| Compound | Space group | Method | Result |
|---|---|---|---|
| La<sub>5</sub>Ag<sub>2</sub>Sb | I4/mcm, tetragonal | DFT-r2SCAN | states at Fermi level with spin-orbit coupling 1.01 per eV per atom |
| Zr<sub>2</sub>Rh<sub>5</sub>Pt | Pbam, orthorhombic | DFT-r2SCAN | states at Fermi level with spin-orbit coupling 0.63 per eV per atom; cohesive energy with spin-orbit coupling 6.15 eV/atom |
| Hf<sub>4</sub>ZnC<sub>2</sub>Sb | P-6m2, hexagonal | DFT-r2SCAN | states at Fermi level with spin-orbit coupling 0.47 per eV per atom |
| CrCo<sub>2</sub>Os | Cmcm, orthorhombic | DFT-r2SCAN | states at Fermi level with spin-orbit coupling 0.57 per eV per atom; cohesive energy with spin-orbit coupling 5.02 eV/atom |
| Y<sub>4</sub>ScSb<sub>5</sub> | I4/m, tetragonal | r2SCAN+rVV10 | states at Fermi level with spin-orbit coupling 0.12 per eV per atom |
| Hf<sub>2</sub>TiPdN | P4/mmm, tetragonal | DFT-r2SCAN | states at Fermi level with spin-orbit coupling 0.41 per eV per atom |
| MgTaRhIr | F-43m, cubic | DFT-r2SCAN | states at Fermi level with spin-orbit coupling 0.73 per eV per atom; cohesive energy with spin-orbit coupling 5.86 eV/atom |
| Hf<sub>4</sub>MoS | C2/m, monoclinic | DFT-r2SCAN | states at Fermi level with spin-orbit coupling 0.53 per eV per atom |